Calculated properties

With HISS, we obtain for fluorine substituting for oxygen in amorphous InGaZnO4 (at an O site originally bonded to Ga at 1.84 Å, Ga at 1.88 Å, Zn at 2.03 Å) (remark: a learned potential made the glass; not checked against measurements; one site in one model) a reaction energy of filling the O vacancy (negative if favourable) (from ½F2, charge 0 when empty and +1 when filled, Fermi level at the conduction band minimum) of -4.14 eV and a reaction energy of filling the O vacancy (negative if favourable) (from ½F2, charge +2 when empty and +1 when filled, Fermi level at the conduction band minimum) of -5.00 eV.

Calculations on the (Mg_In–V_In) defect complex in bixbyite indium oxide (charge -1, spin 1/2, on the In site with 6 O at a mean 2.18 Å and the In site with 6 O at a mean 2.19 Å, about C1 symmetry, nucleus: O with 1 O at 1.31 Å and 1 In at 2.47 Å, with the most spin) with PBEsol on HSE06 geometries (remark: the sign means little, as η is near 1) yield a quadrupole coupling eQVzz/h of ¹⁷O of 13.5 MHz.

Calculations on a Ga atom (with a share of the trapped electrons; neighbours O at 1.84, 1.85 and 1.97 Å; nearest metal Ga at 2.46 Å; 1.34 Å from the defect) at an O vacancy (charge 0; the missing O was bonded to 1 In and 2 Ga; nearest metals Ga at 1.3 Å, Ga at 1.6 Å, In at 2.2 Å, In at 3.4 Å and Ga at 3.4 Å) in amorphous In-Ga-Zn oxide (In:Ga:Zn = 1:4:1) with r2SCAN meta-GGA (remark: a learned potential made the glass) yield a gain of s electrons in the atom's sphere (relative to the same atom without the defect) of 0.09.

Calculations on the band of the Al-N stretch of NH2 bonded to Al (mixed with the motion of the slab's own bonds; one mode per cell) at the reacting site after the step N-H* + MoO2Cl2 → N-MoO2Cl* + HCl on AlN(10-10) with all Al on-top sites singly occupied by NH2 and all N on-top sites by H (0.9 nm² cell) with DFT (PBEsol) (remark: not checked against measurements; the product may have lower forms) yield an infrared intensity (per cell, field normal to the surface) of 16 km/mol.

With r2SCAN+rVV10, we obtain for Hf(NO3)4 adsorbed on bare Cu(111) (0.88 nm² cell) (remark: the adsorbed molecule has a nearly broken bond) a shortest distance from the molecule's O to the surface's Cu of 1.96 Å, an elongation of the molecule's most stretched N-O bond on adsorption of 22 % and a net Bader charge of the adsorbed molecule of -1.46 e.

Calculations on Mg in place of one Si atom 2.5 Å below the Si-terminated tetragonal WSi2(112) surface with r2SCAN+rVV10 on rescaled rev-vdW-DF2 geometries (remark: the same calculation in rev-vdW-DF2 missed its lab check on pure metals) yield a substitution energy (Mg taken from solid Mg, Si returned to solid Si) of 1.43 eV and a segregation energy (from the like site 4.4 Å deep, negative if this site is favored) of -0.04 eV.

Calculations on CH3CCHCCH3* dissociation to CH3CCHCCH2* + H* over O-precovered (10.9 nm⁻²), Al-terminated θ-CuAl2(001) (1.46 nm² cell) with harmonic transition-state theory on optB88-vdW//rev-vdW-DF2 (remark: the same calculation in rev-vdW-DF2 missed its lab check on clean surfaces' barriers; the surface itself rearranges; the layer rearranges into a higher form than its reference, and a lower one may exist; the layer has a lower arrangement that the search missed; the barrier may be too high, as the path starts above the reactants' lowest state; may include a further rebuilding of the surface) yield a log10 of the backward rate constant in s⁻¹ (300 °C, per site at unit coverages) of -8.5.

Calculations on a free pair of neutral sulfur and chromium atoms (lowest electronic state found, classical scattering by the repulsive part of the potential, by centre-of-mass energy) with scalar-relativistic LDA (remark: not checked against measurements) yield a momentum-transfer cross section (at 100 eV) of 3.00 Å², a momentum-transfer cross section (at 300 eV) of 1.82 Å², a momentum-transfer cross section (at 1000 eV) of 0.889 Å² and a momentum-transfer cross section (at 3000 eV) of 0.404 Å².

With LAK, we obtain for NiAs-type platinum monobismuthide (remark: not checked against measurements) a Fermi surface area summed over both spins of 30.6 Å⁻², a mean Fermi velocity of 10.7 ×10⁵ m/s and a density of states at the Fermi level of 0.431 states/(eV atom).

With DD-RSH-CAM, we obtain for Ta_i in ordered Hf0.5Zr0.5O2 (P-1) (an ordered alloy) a distance from the Ta atom to its nearest neighbour, O (charge +5) of 1.88 Å, a distance from the Ta atom to its nearest neighbour, O (charge +4) of 1.94 Å, a distance from the Ta atom to its nearest neighbour, O (charge +3) of 2.01 Å, a distance from the Ta atom to its nearest neighbour, O (charge +2) of 2.08 Å and a distance from the Ta atom to its nearest neighbour, O (charge +1) of 2.08 Å.

With r2SCAN-D4//ωB97X-D3(BJ), we obtain for the gas-phase dissociation Si(O)HMe → Si(O)H + CH3 (remark: not checked against measurements) a bond dissociation energy at 0 K of 3.31 eV.

With HSE06-D3(BJ)//r2SCAN+rVV10, we obtain for the etch step (*Si)2(*SiF)GeF + F2(g) → (*Si)(*SiF)GeF2 + *SiF (F2 breaking the Ge-Si back bond; Ge in place of the reacting Si atom) on F-terminated Si(100)-(2×1), one F per dimer atom (1.18 nm² cell) (remark: not checked against measurements) a reaction energy (from the separated reactants to the product) of -6.08 eV.

Calculations on the dissociation of TaBr2* into TaBr* and Br* on N-terminated ε-TaN(10-11) with harmonic transition-state theory on RPBE//rev-vdW-DF2 yield a log10 of the forward rate constant in s⁻¹ (200 °C) of 11.5, a log10 of the forward rate constant in s⁻¹ (300 °C) of 11.7, a log10 of the forward rate constant in s⁻¹ (400 °C) of 11.8 and a log10 of the backward rate constant in s⁻¹ (300 °C, per site at unit coverages) of 8.0.

With rev-vdW-DF2//r2SCAN+rVV10, we obtain for the reaction H* + H* → H2(g) (recombinative desorption) at neighbouring atoms of two dimers in one row (Si-H and Si-H) on Ge(001) 2×1 surface with the first layer replaced by Si, without co-adsorbates (2.56 nm² cell) (remark: r2SCAN+rVV10 missed its lab check on barriers; a bare dimer is flat rather than buckled in some state; a state with two lone dangling bonds may have a lower, spin-polarized form) an activation barrier of 1.99 eV and a reverse barrier (from the adsorbed products) of 0.17 eV.

With RPBE + a wind-force scattering model, we obtain for the jump of one solute Nb atom into a neighboring Ru vacancy in Ru (ruthenium) (P6_3/mmc) (2.64 Å jump with fractional vector 0.33, 0.67, 0.5) (remark: the same calculation in r2SCAN missed its lab check; its sign is often wrong in transition metals) an electron-wind coefficient K, the wind's effective charge times the resistivity (negative if pushed along the electron flow) (current along the jump) of 114 μΩ cm.

With r2SCAN meta-GGA, we obtain for Mo_Si in 4H-silicon carbide (4H polytype, quasi-cubic (k) Si site, charge +2) a distance from Mo to C (the 4 nearest C) of 1.96 Å and a stretching force constant between Mo and C (the 4 nearest C) of 15.9 eV/Å².

With ωB97M-V without VV10//ωB97X-D3(BJ), we obtain for gaseous InEt2Cl (name: chlorodiethylindium) a dipole moment of 3.72 D.

With a collision-limit estimate on ωB97M-V//PBE0-D3(BJ) with Lindemann falloff, we obtain for the gas-phase reaction Co(CH2CHCH2)(CO)3 → Co(CO)3 + CH2CHCH2 (remark: not checked against measurements; unsure, as CCSD(T) disagrees) a log10 of an upper bound on the rate constant in s⁻¹ (300 °C, in 100 Pa of N2) of 1.0.

With r2SCAN + Boltzmann transport with a constant mean free path, we obtain for SrPt2 (Fd-3m) (r2SCAN structure) (remark: this method missed its lab check; the mean Hall coefficient's sign depends on the scattering that is assumed) an ordinary weak-field Hall coefficient at 295 K (negative if electron-like) of -1.85 ×10⁻¹⁰ m³/C.

With DFT-LDA, we obtain for Lu-doped polar orthorhombic ZrO2 (Pca2₁) with Lu on 6.25% of cation sites and charge-compensating vacancies on 1.56% of O sites ((111) film at +2% biaxial strain, one quasi-random Zr30Lu2O63 cell) (remark: not checked against measurements) a calculated band gap (counting any defect levels) of 3.40 eV.

With HSE06-D3(BJ)//r2SCAN+rVV10, we obtain for a neutral Sb atom on As's site in clean GaAs(111)B-2×2 (1.66 nm² cell) (remark: r2SCAN+rVV10 missed its lab check) a segregation energy from the fifth atomic layer to an adatom's place (negative if favourable) of -0.55 eV, a segregation energy from the fifth atomic layer to the top atomic layer (a site that bears an adatom) (negative if favourable) of -0.14 eV, a segregation energy from the fifth atomic layer to the top atomic layer (a threefold site) (negative if favourable) of -0.24 eV and a segregation energy from the fifth atomic layer to the third atomic layer (negative if favourable) of -0.03 eV.

With RPBE//rev-vdW-DF2, we obtain for the reaction SiCl* + H* → HCl* + Si* on Si-terminated MnP-type RhSi(011) (axes b < a < c) an activation barrier from the separately adsorbed reactants of 1.48 eV.

With r2SCAN meta-GGA, we obtain for an O atom (bonded to 4 Zn; 2.94 Å from the defect) at an O vacancy holding one H (charge -1; as H on metal; the missing O was bonded to 1 In and 3 Zn; nearest metals Zn at 1.8 Å, Zn at 2.2 Å, In at 2.3 Å, Zn at 2.5 Å and Zn at 3.1 Å) in amorphous In-Zn-O with In:Zn = 1:5 (remark: such values missed their lab check; a learned potential made the glass; it may ionize in a larger cell; metals trap two of the electrons, and in HSE06 such forms are almost never as stable as charge +1) a quadrupole coupling C_Q of ¹⁷O of -2.76 MHz and a field-gradient asymmetry η of 0.89.

Calculations on the aqueous equilibrium [Fe(H2O)6]²⁺ + C2H4O7P2⁴⁻ ⇌ [Fe(C2H4O7P2)(H2O)4]²⁻ + 2 H2O (ligand, in any protonation state: 1-hydroxyethane-1,1-diphosphonate) with r2SCAN-D4/SMD//B3LYP-D4 with 12 explicit outer waters (remark: the same calculation in ωB97M-V/SMD missed its lab check; the method's mean absolute error on like measurements is 1.9 log units) yield a log10 of the binding constant at 25 °C of 16.0.

Calculations on the reaction Al(N(CH3)2)Cl* → Al(N(CH3)2)* + Cl* on Al-terminated Al3Ta(110) with harmonic transition-state theory on RPBE//rev-vdW-DF2 yield a log10 of the forward rate constant in s⁻¹ (200 °C) of 4.8, a log10 of the forward rate constant in s⁻¹ (300 °C) of 6.1, a log10 of the forward rate constant in s⁻¹ (400 °C) of 7.0 and a log10 of the backward rate constant in s⁻¹ (300 °C, per site at unit coverages) of 12.7.

Calculations on the reaction O-H* + Ru(tmm)(CO)3 → O-Ru(CO)3(tmm·H)* (Ru(tmm)(CO)3 = tricarbonyl(trimethylenemethane)ruthenium) at a full inhibitor layer of CF3COOH (bound by CF3COOH + OH* → C2O2F3* + H2O; 3.4 per nm²) on amorphous SiO2 with 4.1 OH per nm² (1.45 nm² cell) with r2SCAN+rVV10 (remark: not checked against measurements; one patch of a glass that a learned potential made; the slab has a lower form) yield a reaction energy (from the separated reactants to the adsorbed products) of 0.87 eV.

With HSE06-D3(BJ)//r2SCAN+rVV10, we obtain for the etch step CCl4(g) → CCl3 (near the surface, with no covalent bond to it) + Cl (on 3 Mo) (CCl4 breaking its C-Cl bond) on monolayer MoS2, with one top S in 16 missing (1.40 nm² cell) (remark: not checked against measurements; the path was followed in a higher electronic state) an activation barrier (from the adsorbed state) of 0.48 eV, a transition-state energy (relative to the separated reactants) of -0.10 eV, a reverse barrier of 1.12 eV and an overall barrier (largest rise from any state to a later one) of 0.48 eV.

With HSE06 on r2SCAN geometries, we obtain for interstitially incorporated Ru in amorphous Ta3N5 (charge +3, Fermi level at mid-gap, mean over cells' lowest sites) (remark: not checked against measurements; a learned potential made the glass; the glass settled further in some cells) a solution energy (against a free Ru atom) of -6.29 eV.

Calculations on Hf2Ni2Sn (P4/mbm) with r2SCAN meta-GGA (remark: the lattice has imaginary phonons at 295 K in one or more functionals) yield a lattice constant a of 7.0242 Å and a lattice constant c of 3.3774 Å.

Calculations on Sn on Hf's site next to a vacancy of O in monoclinic HfO2 (P21/c) (on the O site with 3 Hf neighbours at a mean 2.08 Å, net spin 1 μB at charge +1 and 0 μB at charge 0) with DD-r2SCAN (remark: one charge is never the lowest (negative U); such values missed their lab check) yield a vertical emission energy if radiative (electron capture at charge +1) of 1.91 eV and a vertical photoionization energy (electron release from charge 0) of 4.73 eV.

Calculations on the reaction IrH⁻(g) → Ir(g) + H⁻(g) with ωB97M-V//ωB97X-D3(BJ) (remark: not checked against measurements; includes a large, rough spin-orbit shift) yield a dissociation energy at 0 K of 3.40 eV.

With ωB97X-D3(BJ), we obtain for the reactant complex of the gas-phase reaction Al(CH3CH(CH3)O)(CH3)2 + Si(NH2)(OSiH3)3 → Al(CH3)2(NH2) + Si(OSiH3)3(OCH(CH3)2) (singlet; second reactant: a molecular model of an amino group on oxide; surface modeled: silicon oxynitride) a Al-O distance (bond that the reaction breaks) of 1.77 Å, a Al-O Mayer bond order (bond that the reaction breaks) of 0.84, a Si-N distance (bond that the reaction breaks) of 1.77 Å, a Si-N Mayer bond order (bond that the reaction breaks) of 1.04, a Al-N distance (bond that the reaction forms) of 2.04 Å and a Al-N Mayer bond order (bond that the reaction forms) of 0.56.